r2SCAN, averaged at 300 K, over all directions run on Cu₂CdSiSe₂S₂ (space group No. 5) finished: avg. mh* = 0.99 m₀
r2SCAN+rVV10, without spin-orbit coupling, averaged at 300 K, over all directions run on RaGaAlSe₄ (space group No. 125) finished: avg. mh* = 1.08 m₀
r2SCAN, averaged at 300 K, over all directions run on MgIn₂GeN₄ (space group No. 121) finished: avg. mh* = 1.20 m₀
r2SCAN, averaged at 300 K, over all directions run on Hf2(CN2)N2 (space group P-3m1) finished: avg. mh* = 1.40 m₀
r2SCAN+rVV10, averaged at 300 K run on RbHg(NO₃)Cl₂ (space group No. 194) (remark: or more) finished: avg. mh* = 50.00 m₀
r2SCAN+rVV10, without spin-orbit coupling, averaged at 300 K, over all directions run on calcium orthotellurate (Ca₃TeO₆) (space group No. 148) finished: avg. mh* = 3.96 m₀
r2SCAN, averaged at 300 K, over all directions run on Bi₂Ge₂O₇ (space group No. 12) finished: avg. mh* = 1.33 m₀
r2SCAN+rVV10, averaged at 300 K run on cristobalite-type boron arsenate finished: avg. mh* = 3.05 m₀